First-principles data

Ca2SrBr6 [Pbca]
functional: r2SCAN+rVV10
net magnetic moment: 0.00 μB/atom

Fe7O10 [C2/m]
functional: r2SCAN
net magnetic moment: 0.00 μB/atom